Calculated properties

Hf2ON2 in P1
functional: r²SCAN
electron effective mass for density of states calculations: 0.75 mₑ
effective density of states for electrons at T = 300 K: 1.6e+19 cm⁻³
E_CB2 − E_CB1: 0.51 eV
mh*: 1.3 mₑ
hole DOS mass mdh: 1.4 mₑ
hole effective density of states (Nv) at 300 K: 4e+19 cm⁻³

BaCuP2O7 in P-1
functional: r²SCAN
electron effective mass for density of states calculations: 15 mₑ
effective density of states for electrons at T = 300 K: 1.4e+21 cm⁻³
gap to the next-higher conduction band in the same spin channel: 0.00 eV
hole DOS mass mdh: 23 mₑ
hole effective density of states (Nv) at 300 K: 2.7e+21 cm⁻³
ΔE to next VB (same spin): 0.02 eV

C8H5Mn2NO8 in P-1
functional: r²SCAN+rVV10
electron effective mass for density of states calculations: 12 mₑ
effective density of states for electrons at T = 300 K: 1e+21 cm⁻³
gap to the next-higher conduction band in the same spin channel: 0.06 eV
hole DOS mass mdh: 18 mₑ
hole effective density of states (Nv) at 300 K: 1.9e+21 cm⁻³
ΔE to next VB (same spin): 0.28 eV

RbKZrBr6 in P-31c
functional: r²SCAN+rVV10
electron effective mass for density of states calculations: 14 mₑ
effective density of states for electrons at T = 300 K: 1.3e+21 cm⁻³
E_CB2 − E_CB1: 0.00 eV
mh*: 4.1 mₑ
hole DOS mass mdh: 11 mₑ
hole effective density of states (Nv) at 300 K: 9.7e+20 cm⁻³

C8H10FNO4 in C2
functional: r²SCAN+rVV10
electron effective mass for density of states calculations: 5.5 mₑ
effective density of states for electrons at T = 300 K: 3.2e+20 cm⁻³
E_CB2 − E_CB1: 0.16 eV
mh*: 3.3 mₑ
hole DOS mass mdh: 7.2 mₑ
hole effective density of states (Nv) at 300 K: 4.9e+20 cm⁻³

FeTeBr7 in P1
functional: r²SCAN+U+rVV10
electron effective mass for density of states calculations: 11 mₑ
effective density of states for electrons at T = 300 K: 9e+20 cm⁻³
gap to the next-higher conduction band in the same spin channel: 0.01 eV
energy distance to the bottom of the conduction band of opposite spin: 0.01 eV
mh*: 4.0 mₑ
hole DOS mass mdh: 4.5 mₑ

Fr3MnBr5 in I4/mcm
functional: r²SCAN+U+rVV10
electron effective mass for density of states calculations: 0.20 mₑ
effective density of states for electrons at T = 300 K: 2.3e+18 cm⁻³
gap to the next-higher conduction band in the same spin channel: 1.65 eV
energy distance to the bottom of the conduction band of opposite spin: 0.29 eV
mh*: 3.4 mₑ
hole DOS mass mdh: 4.3 mₑ

RbIn(SO4)2 in C2/m
functional: r²SCAN
electron effective mass for density of states calculations: 0.77 mₑ
effective density of states for electrons at T = 300 K: 1.7e+19 cm⁻³
E_CB2 − E_CB1: 2.50 eV
mh*: 4.7 mₑ
hole DOS mass mdh: 5.0 mₑ
hole effective density of states (Nv) at 300 K: 2.8e+20 cm⁻³

Cs3La2NpSe6 in C2/m
functional: r²SCAN+rVV10
electron effective mass for density of states calculations: 1.1 mₑ
effective density of states for electrons at T = 300 K: 3.1e+19 cm⁻³
gap to the next-higher conduction band in the same spin channel: 0.01 eV
mh*: 11 mₑ
hole DOS mass mdh: 7.4 mₑ
hole effective density of states (Nv) at 300 K: 5.1e+20 cm⁻³

KCr3S3 in P63/m
functional: r²SCAN
electron effective mass for density of states calculations: 4.1 mₑ
effective density of states for electrons at T = 300 K: 2.1e+20 cm⁻³
gap to the next-higher conduction band in the same spin channel: 0.00 eV
mh*: 7.6 mₑ
hole DOS mass mdh: 13 mₑ
hole effective density of states (Nv) at 300 K: 1.1e+21 cm⁻³

BaNd2PtO5 in P4/mbm
functional: r²SCAN
electron effective mass for density of states calculations: 1.2 mₑ
effective density of states for electrons at T = 300 K: 3.2e+19 cm⁻³
E_CB2 − E_CB1: 0.00 eV
mh*: 2.5 mₑ
hole DOS mass mdh: 3.3 mₑ
hole effective density of states (Nv) at 300 K: 1.5e+20 cm⁻³

C13H8CuF3N2Se in C2/m
functional: r²SCAN+rVV10
electron effective mass for density of states calculations: 5.2 mₑ
effective density of states for electrons at T = 300 K: 2.9e+20 cm⁻³
E_CB2 − E_CB1: 0.03 eV
hole DOS mass mdh: 16 mₑ
hole effective density of states (Nv) at 300 K: 1.6e+21 cm⁻³
E(VB) − E(VB−1): 0.20 eV

Li3NdBi2S6 in C2/m
functional: r²SCAN
electron effective mass for density of states calculations: 1.2 mₑ
effective density of states for electrons at T = 300 K: 3.2e+19 cm⁻³
E_CB2 − E_CB1: 0.50 eV
mh*: 0.53 mₑ
hole DOS mass mdh: 0.72 mₑ
hole effective density of states (Nv) at 300 K: 1.5e+19 cm⁻³

Sr2Ni(SeO3)2Cl2 in P21/c
functional: r²SCAN+U
electron effective mass for density of states calculations: 24 mₑ
effective density of states for electrons at T = 300 K: 2.9e+21 cm⁻³
gap to the next-higher conduction band in the same spin channel: 0.00 eV
mh*: 6.2 mₑ
hole DOS mass mdh: 11 mₑ
hole effective density of states (Nv) at 300 K: 9.2e+20 cm⁻³

MgFeTiO4 in P41
functional: r²SCAN+U
electron effective mass for density of states calculations: 1.0 mₑ
effective density of states for electrons at T = 300 K: 2.6e+19 cm⁻³
gap to the next-higher conduction band in the same spin channel: 0.10 eV
energy distance to the bottom of the conduction band of opposite spin: 0.40 eV
mh*: 26 mₑ
hole DOS mass mdh: 15 mₑ

NiSiSe3 in C2/m
functional: r²SCAN+rVV10
electron effective mass for density of states calculations: 1.1 mₑ
effective density of states for electrons at T = 300 K: 2.7e+19 cm⁻³
E_CB2 − E_CB1: 0.20 eV
mh*: 3.2 mₑ
hole DOS mass mdh: 6.1 mₑ
hole effective density of states (Nv) at 300 K: 3.8e+20 cm⁻³

CsK3Na2Bi2 in P3m1
functional: r²SCAN+rVV10
electron effective mass for density of states calculations: 0.11 mₑ
effective density of states for electrons at T = 300 K: 9.6e+17 cm⁻³
E_CB2 − E_CB1: 1.72 eV
mh*: 2.2 mₑ
hole DOS mass mdh: 3.4 mₑ
hole effective density of states (Nv) at 300 K: 1.6e+20 cm⁻³

CsSbTeO6 in Imma
functional: r²SCAN
electron effective mass for density of states calculations: 0.29 mₑ
effective density of states for electrons at T = 300 K: 3.9e+18 cm⁻³
E_CB2 − E_CB1: 4.28 eV
mh*: 2.7 mₑ
hole DOS mass mdh: 5.4 mₑ
hole effective density of states (Nv) at 300 K: 3.1e+20 cm⁻³

DyFe3(BO3)4 in P3121
functional: r²SCAN+U
electron effective mass for density of states calculations: 23 mₑ
effective density of states for electrons at T = 300 K: 2.8e+21 cm⁻³
gap to the next-higher conduction band in the same spin channel: 0.00 eV
mh*: 4.5 mₑ
hole DOS mass mdh: 4.4 mₑ
hole effective density of states (Nv) at 300 K: 2.3e+20 cm⁻³

K4Ru2OF10 in I4/mmm
functional: r²SCAN
electron effective mass for density of states calculations: 29 mₑ
effective density of states for electrons at T = 300 K: 4e+21 cm⁻³
E_CB2 − E_CB1: 0.00 eV
mh*: 13 mₑ
hole DOS mass mdh: 15 mₑ
hole effective density of states (Nv) at 300 K: 1.5e+21 cm⁻³

CaCo3V4O12 in P1
functional: r²SCAN+U
electron effective mass for density of states calculations: 5.1 mₑ
effective density of states for electrons at T = 300 K: 2.9e+20 cm⁻³
gap to the next-higher conduction band in the same spin channel: 0.03 eV
mh*: 6.5 mₑ
hole DOS mass mdh: 8.8 mₑ
hole effective density of states (Nv) at 300 K: 6.6e+20 cm⁻³

Zn(NO3)2 in R3
functional: r²SCAN+rVV10
electron effective mass for density of states calculations: 2.8 mₑ
effective density of states for electrons at T = 300 K: 1.2e+20 cm⁻³
E_CB2 − E_CB1: 1.58 eV
mh*: 3.6 mₑ
hole DOS mass mdh: 12 mₑ
hole effective density of states (Nv) at 300 K: 1e+21 cm⁻³

Ca2As3 in P2/c
functional: r²SCAN
electron effective mass for density of states calculations: 0.60 mₑ
effective density of states for electrons at T = 300 K: 1.2e+19 cm⁻³
E_CB2 − E_CB1: 0.44 eV
mh*: 0.62 mₑ
hole DOS mass mdh: 0.99 mₑ
hole effective density of states (Nv) at 300 K: 2.5e+19 cm⁻³

K3Nb3Si2O13 in P-62c
functional: r²SCAN
electron effective mass for density of states calculations: 2.8 mₑ
effective density of states for electrons at T = 300 K: 1.2e+20 cm⁻³
E_CB2 − E_CB1: 0.15 eV
mh*: 4.2 mₑ
hole DOS mass mdh: 12 mₑ
hole effective density of states (Nv) at 300 K: 1e+21 cm⁻³

MnTiMoO6 in P42nm
functional: r²SCAN+U
electron effective mass for density of states calculations: 1.1 mₑ
effective density of states for electrons at T = 300 K: 2.8e+19 cm⁻³
gap to the next-higher conduction band in the same spin channel: 0.29 eV
energy distance to the bottom of the conduction band of opposite spin: 1.19 eV
mh*: 4.6 mₑ
hole DOS mass mdh: 5.8 mₑ

NaSr2AcF8 in Pmmm
functional: r²SCAN
electron effective mass for density of states calculations: 0.53 mₑ
effective density of states for electrons at T = 300 K: 9.6e+18 cm⁻³
E_CB2 − E_CB1: 0.88 eV
mh*: 4.1 mₑ
hole DOS mass mdh: 13 mₑ
hole effective density of states (Nv) at 300 K: 1.1e+21 cm⁻³

Cs2LaPrSe4 in P2/m
functional: r²SCAN+rVV10
electron effective mass for density of states calculations: 1.0 mₑ
effective density of states for electrons at T = 300 K: 2.5e+19 cm⁻³
E_CB2 − E_CB1: 0.02 eV
mh*: 0.97 mₑ
hole DOS mass mdh: 1.8 mₑ
hole effective density of states (Nv) at 300 K: 6.2e+19 cm⁻³

Sr3CaBr6Cl2 in C2/m
functional: r²SCAN+rVV10
electron effective mass for density of states calculations: 0.43 mₑ
effective density of states for electrons at T = 300 K: 7.2e+18 cm⁻³
E_CB2 − E_CB1: 0.03 eV
mh*: 2.5 mₑ
hole DOS mass mdh: 2.8 mₑ
hole effective density of states (Nv) at 300 K: 1.2e+20 cm⁻³

AcMn2PaO8 in I-4
functional: r²SCAN+U
electron effective mass for density of states calculations: 12 mₑ
effective density of states for electrons at T = 300 K: 1e+21 cm⁻³
gap to the next-higher conduction band in the same spin channel: 0.01 eV
mh*: 3.5 mₑ
hole DOS mass mdh: 8.5 mₑ
hole effective density of states (Nv) at 300 K: 6.3e+20 cm⁻³

Ba3LuRuIrO9 in P63mc
functional: r²SCAN
electron effective mass for density of states calculations: 5.4 mₑ
effective density of states for electrons at T = 300 K: 3.1e+20 cm⁻³
gap to the next-higher conduction band in the same spin channel: 0.00 eV
mh*: 5.7 mₑ
hole DOS mass mdh: 7.7 mₑ
hole effective density of states (Nv) at 300 K: 5.4e+20 cm⁻³

K4ICl3 in Cmmm
functional: r²SCAN+rVV10
electron effective mass for density of states calculations: 0.42 mₑ
effective density of states for electrons at T = 300 K: 6.9e+18 cm⁻³
E_CB2 − E_CB1: 0.94 eV
mh*: 1.9 mₑ
hole DOS mass mdh: 5.2 mₑ
hole effective density of states (Nv) at 300 K: 3e+20 cm⁻³

HgVF6 in R-3
functional: r²SCAN
electron effective mass for density of states calculations: 3.7 mₑ
effective density of states for electrons at T = 300 K: 1.8e+20 cm⁻³
gap to the next-higher conduction band in the same spin channel: 0.11 eV
hole DOS mass mdh: 28 mₑ
hole effective density of states (Nv) at 300 K: 3.7e+21 cm⁻³
ΔE to next VB (same spin): 2.11 eV